Simulation summary

Formula; Case; Method; Remark; Molecular ΔE_ads (negative for binding) [eV]
a-Si3N4 surface bearing 4.3 NH2 groups and 4.3 NH groups per nm²; (dimethylamino)trimethylsilane adsorbed, 1.16 nm² cell; HSE06-D3(BJ)//r²SCAN+rVV10; "not checked against measurements; one patch of a glass that a learned potential made; the slab has a lower form"; -0.76
amorphous SiO2 surface bearing 4.1 OH groups per nm²; "(cyclopentadienyl)tris(dimethylamido)hafnium adsorbed on a full inhibitor layer of benzotriazole (bound by benzotriazole + OH* → C6H4N3* + H2O; 2.1 per nm²), less one molecule per cell,, 1.45 nm² cell"; optB88-vdW//r²SCAN+rVV10; "not checked against measurements; one patch of a glass that a learned potential made; the reference layer relaxed to a lower form; the slab has a lower form"; -1.25
pristine W(110); butyltrihydroxysilane adsorbed, 1.13 nm² cell; RPBE//r²SCAN+rVV10; "not checked against measurements; the adsorbed molecule has a nearly broken bond"; -0.03
pristine Ru(0001); "RuO4 adsorbed on a full inhibitor layer of HCOOH (bound by HCOOH → CHO2* + ½ H2; 7.6 per nm²), less one molecule per cell,, 1.57 nm² cell"; optB88-vdW//r²SCAN+rVV10; "not checked against measurements; the inhibitors move aside, over an unknown barrier"; -2.23
amorphous HfO2 surface bearing 6.7 OH groups per nm²; "tetrakis(ethylmethylamido)hafnium adsorbed on a full inhibitor layer of butylphosphonic acid (bound by BuPO3H2 + OH* → PC4H10O3* + H2O; 3.3 per nm²), less one molecule per cell,, 1.19 nm² cell"; r²SCAN+rVV10; "not checked against measurements; one patch of a glass that a learned potential made"; -1.33